orthorhombic lanthanum tungsten oxide LaWO4 (Cmmm), on the lattice of ScWO4 by DFT (r2SCAN) (remark: without LO-TO splitting) => ω_max(Γ) 1087 1/cm
cubic Ba2BiTaO6 by DFT (r2SCAN) (remark: without LO-TO splitting) => ω_max(Γ) 809 1/cm
TaIr (P4/mmm), +1.5% uniaxial strain along [100] by DFT-PBEsol (remark: without LO-TO splitting) => ω_max(Γ) 175 1/cm
orthorhombic ordered W0.5Mo0.5Ru (Pmmm) by hybrid DFT (HSE06) (remark: without LO-TO splitting) => ω_max(Γ) 226 1/cm